Calculated properties

DFT (PBEsol) predicts that NiCdO2 (Pmmm) (using the MgNiO2 cell parameters) has a density of states within about 0.4 eV of the Fermi level of 0.298 states/eV per atom and a largest spin moment on one atom of 1.268 μB.
DFT (r2SCAN) predicts that Pd4W3V5 (Imm2) (remark: doubtful: the average over energy may be far from the value at the Fermi level itself, and can even change the other way) has a density of states within about 0.4 eV of the Fermi level of 0.786 states/eV per atom.
HSEsol predicts that Zn2Ag2Pb3P4 (P-3m1) has a density of states within about 0.4 eV of the Fermi level of 0.111 states/eV per atom.
DFT (r2SCAN) gives In5GaSe8 (I-4) (on the lattice of In5GaS8) a density of states within about 0.4 eV of the Fermi level of 0.195 states/eV per atom.
DFT (r2SCAN) predicts that FeNi7B4 (Cmm2) (+1.5% shear strain between [001] and [010]) has a density of states within about 0.4 eV of the Fermi level of 0.625 states/eV per atom, a spin polarisation near the Fermi level of -17.62 % and a largest spin moment on one atom of 2.426 μB.
DFT (PBEsol) predicts that Al3NiNb2 (P6_3/mmc) has a density of states within about 0.4 eV of the Fermi level of 0.484 states/eV per atom.
rev-vdW-DF2 predicts that GaBNSb (P3m1) has a density of states within about 0.4 eV of the Fermi level of 0.154 states/eV per atom.
AM05 predicts that Nb2SeS (Cm) ((001)-plane biaxial strain: -1%) has a density of states within about 0.4 eV of the Fermi level of 0.634 states/eV per atom.